Simulation summary

Compound, Space group, Case, Method, Remark, Result
CaAl2O4, P21, -, r²SCAN, -, theoretical electronic band gap 5.0 eV
MgSiAsP, I212121, -, "r2SCAN+rVV10, without spin-orbit coupling, averaged at 300 K, over all directions", -, mean hole effective mass m_h* 0.48 m_0
Ba4BiS2, Cmcm, -, DFT-LDA, -, largest local moment 0.04 μ_B; magnetization 0.02 T; absolute spin polarisation at the Fermi level 8 %
Pd4CuGaP, P4/mmm, (001) surface, r²SCAN, "on (001), S next to Pd, H to P", r2SCAN E_act for H2S_ads dissociation 0.48 eV; H2S dissociation barrier starting from the gas-phase molecule at the r2SCAN level 0.18 eV; H2S dissociated-state energy with the fragments next to each other (r2SCAN meta-GGA) -0.73 eV; TS energy for H2S bond scission calculated with the r2SCAN meta-GGA 0.178 eV
(11-26) Pr2Ir3Al surface, R-3m, -, r²SCAN, -, surface energy γ 1.6 J/m^2
Ca2TaMoO6, P21/m, -, HSE, -, "largest local moment 1.52 μ_B; magnetization 0.00 T; lowest energy among non-FM spin configurations, referenced to FM -101 meV per magnetic atom"
Zn3P2S8, P-4n2, -, r²SCAN, -, density 3.06 g cm⁻³; decomposition energy ΔE_d (compound minus competing phases) -4 meV/atom; cohesive energy (E_coh) 3.26 eV/atom
Mg2ZnS3, Fdd2, -, r²SCAN, -, density 2.69 g cm⁻³; decomposition energy ΔE_d (compound minus competing phases) 31 meV/atom; cohesive energy (E_coh) 3.71 eV/atom